r²SCAN+rVV10 run on clean β-Ga2O3(010) surface, surface Ga atom (bonded to 4 O; level with the adsorbate-free surface's top heavy atom; one of 2 alike) beside intact adsorbed acetic acid, coverage 0.73 × 10¹⁴ cm⁻² (remark: the surface is metastable, as it has a lower form; at best metastable, as a reacted form is lower; a bond of the surface opens) finished: shortest Ga-O bond distance = 1.76 angstrom, maximum Ga–O bond length = 1.94 angstrom